We ran r²SCAN + spin-orbit coupling on electrons in tetragonal PdO (P42/mmc) (remark: The undoped crystal's own electrons and holes change the coefficient by 10 μV/K or more up to 10²¹ per cm³ at 300 K, up to 10²¹ at 600 K and up to 10²¹ at 900 K, and the second set's often at heavier doping and lower temperature too. Those values, of which some even have their sign reversed, hang on the overlap, and on giving electrons and holes the same relaxation time. r2SCAN can close a real gap) and found that its thermopower S with 1e+18 carriers/cm³ at 300 K is 17 μV K⁻¹, its thermopower S with 1e+19 carriers/cm³ at 300 K is 17 μV K⁻¹, its thermopower S with 1e+20 carriers/cm³ at 300 K is 11 μV K⁻¹ and its thermopower S with 1e+21 carriers/cm³ at 300 K is -29 μV K⁻¹. We ran DFT (r2SCAN) on AlZn2CuS4 (I-42m) and found that its r.m.s. amplitude of thermal vibration of Cu along the c-axis at T = 298 K is 0.118 Å, its Cu RMS displacement ⊥ c at 298 K is 0.119 Å, its r.m.s. amplitude of thermal vibration of Zn along the c-axis at T = 298 K is 0.101 Å, its Zn RMS displacement ⊥ c at 298 K is 0.101 Å, its r.m.s. amplitude of thermal vibration of Al along the c-axis at T = 298 K is 0.085 Å and its Al RMS displacement ⊥ c at 298 K is 0.089 Å. When holes in AgP3Se6 (C2) is calculated with r²SCAN + spin-orbit coupling (remark: The undoped crystal's own electrons and holes change the coefficient by 10 μV/K or more up to 10¹⁸ per cm³ at 900 K, and the second set's often at heavier doping and lower temperature too. Those values hang on the gap, and on giving electrons and holes the same relaxation time. r2SCAN usually makes a gap too narrow. HSE06 gives these bands a gap of 1.38 eV), the maximum PF/τ at 300 K with a Seebeck coefficient of at least 100 μV/K in magnitude is 4.4 ×10¹⁰ W/(m K² s). When electrons as charge carriers in ordered Cd0.75Zn0.25Se (P-43m) is calculated with HSE06 + spin-orbit coupling, the thermopower S with 1e+18 carriers/cm³ at 900 K is -369 μV K⁻¹, the thermopower S with 1e+19 carriers/cm³ at 900 K is -185 μV K⁻¹ and the thermopower S with 1e+20 carriers/cm³ at 900 K is -62 μV K⁻¹. We ran DFT (r2SCAN) on ZrAsO4F (C2/m) (at 600 K) and found that its frequency at which the normalised accumulated lattice thermal conductivity reaches 50% is 71 cm⁻¹ and its frequency at which the normalised accumulated lattice thermal conductivity reaches 90% is 371 cm⁻¹. When MnAsO4 (manganese(III) arsenate) (P2_1/c) is calculated with hybrid DFT (HSE06), the high-frequency dielectric constant is 3.82, the refractive index is 1.95, the Δn is 0.115, the below-bandgap Fresnel reflectance is 0.104 and the electronic polarizability volume is 8.35 Å³ per formula unit. When ordered Ga0.25Al0.75P (P-43m) is calculated with DFT (r2SCAN) (remark: signs depend on the cell's orientation), the Pockels coefficient r41 is -0.95 pm/V. When PrTm3S6 (P21/m) is calculated with DFT (r2SCAN) (remark: without LO-TO splitting), the highest phonon wavenumber at q = 0 (without LO–TO splitting) is 348 cm⁻¹. We ran r²SCAN + spin-orbit coupling on electrons as charge carriers in ZnBa2O3 (C2/c) and found that its thermopower S with 1e+18 carriers/cm³ at 300 K is -381 μV K⁻¹, its thermopower S with 1e+19 carriers/cm³ at 300 K is -192 μV K⁻¹ and its thermopower S with 1e+20 carriers/cm³ at 300 K is -59 μV K⁻¹. When inverse spinel copper(II) gallate (Imma) (at 600 K) is calculated with DFT (r2SCAN), the a-axis phonon thermal conductivity κph is 12 W/(m K), the b-axis lattice thermal conductivity is 12 W/(m K) and the lattice thermal conductivity κl in the c direction is 7.3 W/(m K). We ran HSE06 + spin-orbit coupling on holes in Be2Sn2AsP3 (C2) and found that its thermopower S with 1e+18 carriers/cm³ at 600 K is 525 μV K⁻¹, its thermopower S with 1e+19 carriers/cm³ at 600 K is 334 μV K⁻¹, its thermopower S with 1e+20 carriers/cm³ at 600 K is 175 μV K⁻¹ and its thermopower S with 1e+21 carriers/cm³ at 600 K is 72 μV K⁻¹. When holes in Cd2Ru(CN)6 (cadmium hexacyanoruthenate(II)) (P-31m) is calculated with HSE06 + spin-orbit coupling, the peak τ-scaled power factor σS²/τ at 300 K is 7.8 ×10¹⁰ W/(m K² s), the peak τ-scaled power factor σS²/τ at 600 K is 15 ×10¹⁰ W/(m K² s) and the peak τ-scaled power factor σS²/τ at 900 K is 18 ×10¹⁰ W/(m K² s). When NiCrO4 (nickel(II) chromate) (Cmcm) is calculated with r²SCAN+U, the ΔE_hull is 0.0 meV per atom and the mass density is 4.19 g/cm³. We ran HSE06 + spin-orbit coupling on holes in In(NO3)3 (indium(III) nitrate) (Cc) (remark: The holes are so heavy that they may hop rather than move in bands, which the calculation assumes) and found that its thermopower S with 1e+18 carriers/cm³ at 600 K is 756 μV K⁻¹, its thermopower S with 1e+19 carriers/cm³ at 600 K is 558 μV K⁻¹, its thermopower S with 1e+20 carriers/cm³ at 600 K is 358 μV K⁻¹ and its thermopower S with 1e+21 carriers/cm³ at 600 K is 150 μV K⁻¹. We ran DFT (r2SCAN) on the inner-shell 3d electrons of Ba atoms in Ru2Ba5O10 (P6_3/mmc) (reference: barium, in space group 229) and found that its electron binding energy with the valence band edge Ev taken as zero is 778.64 eV, its BE shift is -1.86 eV, its ΔBE (initial-state contribution) is -3.47 eV and its screening contribution to the core-level shift is 1.61 eV. We ran hybrid DFT (HSE06) on the inner-shell 3d5/2 electrons of Sr atoms in SrNiO3 (strontium nickelate) (P6_3mc) and found that its electron binding energy with the valence band edge Ev taken as zero is 129.70 eV. When electrons in NaTbSe2 (R-3m) is calculated with hybrid DFT (HSE06), the thermopower S with 1e+18 carriers/cm³ at 300 K is -518 μV K⁻¹, the thermopower S with 1e+19 carriers/cm³ at 300 K is -321 μV K⁻¹, the thermopower S with 1e+20 carriers/cm³ at 300 K is -142 μV K⁻¹ and the thermopower S with 1e+21 carriers/cm³ at 300 K is -38 μV K⁻¹. When HfPdF6 (Fm-3m) is calculated with DFT (r2SCAN), the computed minimum vertical gap between the valence and conduction bands is 2.78 eV and the computed Eg^SOC is 2.61 eV. When olivine-type HoNaGeO4 (at 300 K) is calculated with DFT (r2SCAN), the median mean free path of heat carriers is 36 nm, the median vg (heat carriers) is 2.6 km s⁻¹ and the median relaxation time τ of the heat carriers is 13 ps. When Sr3BaSb2O (I4mm) is calculated with r²SCAN+rVV10, the rms atomic displacement of barium per Cartesian direction at 0 K is 0.042 Å, the rms atomic displacement of strontium per Cartesian direction at 0 K is 0.044 Å, the rms atomic displacement of antimony per Cartesian direction at 0 K is 0.040 Å and the rms atomic displacement of oxygen per Cartesian direction at 0 K is 0.065 Å. When Cu2CoSnS4 (I-42m) is calculated with r²SCAN and PBEsol+U, the high-frequency dielectric constant is 12.8, the ionic dielectric constant ε_ion is 1.83, the refractive index is 3.58, the Δn is 0.119, the below-bandgap Fresnel reflectance is 0.317 and the electronic polarizability volume is 29.5 Å³ per formula unit. When Cu4PtZr (F-43m) is calculated with PBEsol + spin-orbit coupling, the phonon cutoff energy is 44 meV. When AuLaOS (Cmme) (at 600 K) is calculated with DFT (r2SCAN), the frequency ω at which the normalized cumulative κL of 100 nm grains reaches 50% is 65 cm⁻¹ and the frequency ω at which the normalized cumulative κL of 100 nm grains reaches 90% is 348 cm⁻¹. When In2S (diindium sulfide) (P31m) is calculated with r²SCAN + spin-orbit coupling (remark: The undoped crystal's own electrons and holes change the coefficient by 10 μV/K or more up to 10²⁰ per cm³ at 300 K, up to 10²⁰ at 600 K and up to 10²¹ at 900 K, and the second set's often at heavier doping and lower temperature too. Those values hang on the overlap, and on giving electrons and holes the same relaxation time. r2SCAN can close a real gap. HSE06 gives these bands no gap), the Seebeck coefficient at zero doping and T = 300 K is 53 μV K⁻¹, the Seebeck coefficient at zero doping and T = 600 K is 54 μV K⁻¹ and the Seebeck coefficient at zero doping and T = 900 K is 44 μV K⁻¹.